Crystal	Space group	Theory	Result
AlGd2Ru3	P63/mmc, no. 194	r²SCAN	density 9.80 g/cm³; energy above competing phases -20 meV/atom; cohesive energy 5.52 eV/atom; states at Fermi level 0.60 per eV per atom
S4Sc8Se3	C2/m, no. 12	r²SCAN+rVV10	bulk modulus 91 GPa